PET-MAD corrected by r²SCAN, by classical dynamics gives tetragonal Ag2S in P43212 (element: Ag, temperature: 600, vacancies: 0) a log Ag tracer diffusivity (or upper bound) in the defect-free crystal at 600 K of -4.74 log₁₀ of cm²/s and an Arrhenius activation energy of silver diffusivity in the pristine bulk crystal from MD simulations using a DFT-corrected machine-learning potential of 0.13 eV. PET-MAD corrected by r²SCAN, by classical dynamics predicts that Ag2SO2 in P213 (element: Ag, temperature: 600, vacancies: 0) (remark: from simulated cells that differ widely) has a log Ag tracer diffusivity (or upper bound) in the defect-free crystal at 600 K of -6.13 log₁₀ of cm²/s and a log σ_ion (or upper bound) for Ag in the ideal lattice from DFT-corrected MLIP MD at T = 600 K of -1.08 S/cm. PET-MAD corrected by r²SCAN, by classical dynamics predicts that rhombohedral Ag14Sb12O37 in R3 (element: Ag, temperature: 600, vacancies: 0) has a log Ag tracer diffusivity (or upper bound) in the defect-free crystal at 600 K of -5.22 log₁₀ of cm²/s, a log σ_ion (or upper bound) for Ag in the ideal lattice from DFT-corrected MLIP MD at T = 600 K of -0.19 S/cm and an Arrhenius activation energy of silver diffusivity in the pristine bulk crystal from MD simulations using a DFT-corrected machine-learning potential of 0.10 eV. PET-MAD corrected by r²SCAN, by classical dynamics gives defect pyrochlore AgSbO3 (element: Ag, temperature: 600, vacancies: 0) (remark: an upper limit) a log Ag tracer diffusivity (or upper bound) in the defect-free crystal at 600 K of -8.11 log₁₀ of cm²/s and a log σ_ion (or upper bound) for Ag in the ideal lattice from DFT-corrected MLIP MD at T = 600 K of -3.45 S/cm. PET-MAD corrected by r²SCAN+rVV10, by classical dynamics gives Ag7Te4 in P1 (element: Ag, temperature: 600, vacancies: 0) a log Ag tracer diffusivity (or upper bound) in the defect-free crystal at 600 K of -4.84 log₁₀ of cm²/s and an Arrhenius activation energy of silver diffusivity in the pristine bulk crystal from MD simulations using a DFT-corrected machine-learning potential of 0.17 eV.